r2SCAN with HSE06 band edges predicts that ZrIr3 on GaAs(110) (remark: this method failed its lab check) has a barrier height ΦBn of 0.83 eV and a barrier height ΦBp of 0.40 eV.
r2SCAN+rVV10 gives the PtSe2 (0001) (P-3m1)/TmAu (111) (Pm-3m) interface an ideal work of separation of 2.74 J m⁻², a minimum interfacial distance of 2.68 Å and a contact potential Vc of 2.26 eV.
r2SCAN+rVV10 predicts that the Ga2AsP (001) (P-4m2) [zincblende (100)]/BiOCl (001) (P4/nmm) interface has an ideal work of separation of 0.47 J m⁻², a minimum interfacial distance of 2.83 Å and an interfacial dipole of 0.14 eV.
r2SCAN+rVV10 with HSE06 band edges predicts that a NiSi (001) (Pnma) contact to ZnPtF6 (01-12) (R-3) (remark: this method failed a lab check: a barrier's change between two metals on one substrate) has a barrier height ΦBn of 1.15 eV and a barrier height ΦBp of 3.12 eV.
r2SCAN+rVV10 with HSE06 band edges gives F-43m CuI(110) on I-42d CuAlTe2(110) (remark: not checked against measurements) an Ev(film) - Ev(substrate) of -0.38 eV and an Ec(film) - Ec(substrate) of 0.07 eV.
r2SCAN with HSE06 band edges gives ZnO (10-10) with an IrSi overlayer (remark: this method failed its lab check) a barrier height ΦBn of 0.05 eV and a barrier height ΦBp of 2.45 eV.
r2SCAN+rVV10 predicts that the MgGeP2 (110) (I-42d)/Ba3P14 (010) (P21/c) interface has an ideal work of separation of 0.58 J m⁻², a minimum interfacial distance of 2.17 Å and an interfacial dipole of 0.55 eV.
HSE06+SOC gives a HgxCd1−xSe (x = 0.4375)/In0.875Al0.125As0.6875P0.3125 heterostructure, (110) orientation, at the in-plane lattice constant of GaSb (remark: this method failed a lab check: barrier for electrons) an Ec(second layer) - Ec(first layer) of 0.271 eV.
r2SCAN+rVV10 with HSE06 band edges predicts that a V3B2 (100) (P4/mbm) contact to InGaZnO4 (11-20) (R3m) (remark: this method failed a lab check: a barrier's change between two metals on one substrate) has a barrier height ΦBn of -0.03 eV and a barrier height ΦBp of 3.02 eV.
r2SCAN+rVV10 gives Cu (111)/BiOCl (001) (matlockite structure) (remark: this method failed a lab check: a work of adhesion's change between two substrates) an ideal work of separation of 0.42 J m⁻², a work of adhesion (capped at twice the metal surface energy) of 0.42 J m⁻² and a Young contact angle θY of 141 °.
r2SCAN+rVV10 predicts that bilayer MnPS3 (remark: this method failed a lab check: work of separation) has a W_sep of 0.247 J m⁻².
r2SCAN+rVV10 predicts that the TiB (001) (Pnma)/CoCr2O4 (100) (Fd-3m) interface has a minimum interfacial distance of 2.00 Å and an interfacial dipole of -1.59 eV.
r2SCAN+rVV10 predicts that CuZn (110)/YB6 (111) (calcium hexaboride structure) has an ideal work of separation of 1.66 J m⁻², a work of adhesion (capped at twice the metal surface energy) of 1.66 J m⁻², a Young contact angle θY of 88 ° and a metal–substrate distance of 1.72 Å.
r2SCAN+rVV10 predicts that the LaScO3 (100) (Pnma)/IrO2 (100) (P42/mnm) interface (remark: an idealized interface; this method failed its lab check) has an ion-relaxed inverse interfacial capacitance Ci⁻¹ of 0.8 m²/F and a ΔEOT in the static (relaxed-ion) limit of 0.3 Å.
DFT-r2SCAN predicts that 6H-SiC (0001) with a RhTe2 overlayer has an interfacial energy γ of 0.86 J m⁻².
r2SCAN with HSE06 band edges predicts that CoSi on ZnSe(110) (remark: this method failed a lab check: a barrier's change between two contacts on one III–V crystal; this method failed a lab check: a barrier's change between two nitrides or other such compounds on Si or Ge) has a barrier height ΦBn of 0.97 eV and a barrier height ΦBp of 1.32 eV.
r2SCAN with HSE06's opening predicts that SiO2(amorphous)/HfO2(largely crystalline) with a layer of 75% Zr–25% Ca mixed oxide (remark: a learned potential made the glass) has a calculated band gap Eg of the slab of 5.020 eV.
r2SCAN+rVV10 predicts that the GaN (111)B (F-43m)/SiC (111)A (F-43m) interface, coincidence cell 4 has a work of separation W_sep of 7.49 J m⁻², a minimum distance across the interface of 1.82 Å and an interfacial dipole of -1.25 eV.
DFT-r2SCAN predicts that crystalline HfMoC2 on amorphous ZrO2, with 7 O/nm² at the interface (remark: a learned potential made the glass; this method failed its lab check) has an effective work function (EWF) of 3.898 eV.
r2SCAN+rVV10 with HSE06 band edges gives LaAlO3 (10-14) (R-3c) with a LaCrO3 (001) (Pnma) overlayer an Ev(film) - Ev(substrate) of 0.86 eV and an Ec(film) - Ec(substrate) of 0.03 eV.
r2SCAN+rVV10 gives Ru (0001)/MoO2 (010) (tugarinovite structure) an ideal work of separation of 2.31 J m⁻², a work of adhesion (capped at twice the metal surface energy) of 2.31 J m⁻², a Young contact angle θY of 107 ° and a metal–substrate distance of 1.66 Å.
r2SCAN+rVV10 with HSE06 band edges gives Pm-3m TmAu(110) on R-3m GaGeTe(0001) (remark: this method failed a lab check: a barrier's change between two metals on one substrate; 4f levels left out) a barrier height ΦBn of 0.33 eV and a barrier height ΦBp of 0.47 eV.
r2SCAN with HSE06 band edges predicts that 4H-SiC (000-1) with a VIr3 overlayer (remark: this method failed its lab check) has a barrier height ΦBn of 2.52 eV and a barrier height ΦBp of 0.61 eV.
DFT-r2SCAN predicts that β-Ga2O3 (100) with a Rh2P overlayer has an interfacial energy γ of 2.02 J m⁻².
DFT-r2SCAN gives crystalline MoNbC2 on amorphous Al2O3, with 2 O/nm² at the interface (remark: a learned potential made the glass) a separated-electrode WF of 5.608 eV and an unrelaxed W_sep of 2.256 J m⁻².
DFT-r2SCAN gives Lu3W on amorphous ZrO2 (remark: a learned potential made the glass; this method failed a lab check: effective work function on HfO₂) an effective work function (EWF) of 3.573 eV.
r2SCAN+rVV10 with dielectric-dependent hybrid r2SCAN band edges predicts that CdSnAs2 (110) (I-42d) with a ZnSnSb2 (110) (I-42d) overlayer (remark: not checked against measurements) has an Ev(film) - Ev(substrate) of 0.54 eV and an Ec(film) - Ec(substrate) of 0.67 eV.
r2SCAN+rVV10 gives the SiO2 (100) (I-42d)/La2SiO5 (10-1) (P21/c) interface an ideal work of separation of 1.24 J m⁻², a minimum interfacial distance of 1.62 Å and an interfacial dipole of 0.94 eV.
r2SCAN+rVV10 with HSE06 band edges predicts that GaSe (0001) (P63/mmc) with an Al4C3 (0001) (R-3m) overlayer has an Ev(film) - Ev(substrate) of 1.14 eV and an Ec(film) - Ec(substrate) of 1.49 eV.
r2SCAN+rVV10 gives Pm-3m YAg(110) on P21/c Ba2TiO4(010) a minimum interfacial distance of 2.16 Å and an interfacial dipole of 2.03 eV.
DFT-r2SCAN gives an amorphous Ti0.6Ga0.4O1.31N0.33/GaN gate stack (remark: a learned potential made the glass) a ρ (insulator) of 4.104 g/cc and a high-frequency dielectric constant of the insulator of 4.850.
r2SCAN+rVV10 predicts that P42/mnm MoO2(100) on R-3 CaSnO3(0001) has a minimum interfacial distance of 2.45 Å and an interfacial dipole of 1.78 eV.